Computed values

r2SCAN+rVV10 on rev-vdW-DF2 geometries run on bare (110)-oriented copper surface, ordered monolayer of the phosphonic acid C8H19O3P (R-PO(OH)2 → RPO3H* + ½ H2, R = octyl), packing density 4.46 molecules/nm², 2 per supercell (remark: this kind of calculation missed its lab check; such changes were mostly too negative; a thicker slab binds a little more weakly) finished: Φ_coated − Φ_uncoated = -0.43 eV